Calculated properties

At the HSEsol level, YNiSb (F-43m) shows a net magnetization of 0.0 Bohr magnetons per atom.

At the r2SCAN level, Cu3IrO5 (P63/mmc) shows a theoretical density of 6.81 g/cm³, an energy relative to competing phases of 329 meV/atom, a cohesive energy of the solid of 4.17 eV per atom and a density of states at the Fermi level of 0.86 per eV per atom.

According to r2SCAN+rVV10, P$_5$ScTi$_4$ (R$\bar{3}$m) has a volume of 16 Å^3/atom.

At the r2SCAN level, B$_2$BeN$_2$ (Pnnm) shows a shear modulus G of 169 GPa and a Young's modulus E of 425 GPa.

According to r2SCAN, Ca$_3$GeHf$_2$ (Pc) has an E$_f$ of -0.3 eV per atom.

At the r2SCAN+rVV10 level, AlIr$_2$Nb$_2$Te$_7$ (Pmn2$_1$) (NM calculation) shows an E$_f$ of -0.5 eV per atom.

According to r2SCAN, Cr$_2$GeO$_5$ (P$\bar{1}$) has a site magnetic moment (max.) of 2.39 Bohr magnetons, a magnetization of 0.00 T and a magnetic energy difference ΔE = E$_{other}$ − E$_{FM}$ (lowest-energy other order) of -39.5 meV per magnetic atom.

At the r2SCAN level, BSc$_2$ (P4$_2$/mnm) shows a net magnetization of 0.3 Bohr magnetons per atom.

According to r2SCAN, CoHMnO$_4$ (Pmn2$_1$) has a calculated E$_g$ of 1.1 eV.

According to r2SCAN, Ge$_2$MnTiVZr (Pmc2$_1$) has a net magnetization of 0.2 Bohr magnetons per atom.

At the r2SCAN level, CrSnV (P4/nmm) shows a volume of 17 Å^3/atom.

According to r2SCAN, Mn$_2$O$_8$Si$_3$ (P222$_1$) has a calculated E$_g$ of 1.2 eV.

At the r2SCAN+U level, chromous orthosilicate (P4$_2$/mcm) shows a site magnetic moment (max.) of 2.92 Bohr magnetons, a magnetization of 0.00 T and a magnetic energy difference ΔE = E$_{other}$ − E$_{FM}$ (lowest-energy other order) of -233 meV per magnetic atom.

According to r2SCAN+rVV10, NiAuO2(NO3) (C2) has a volume of 12 Å^3/atom.

According to r2SCAN, AgGeSn$_2$Ta$_2$TiZn (Cm) has a volume of 19 Å^3/atom.

At the r2SCAN+rVV10 level, HfPtSe$_6$Te (P2/m) shows a volume of 25 Å^3/atom.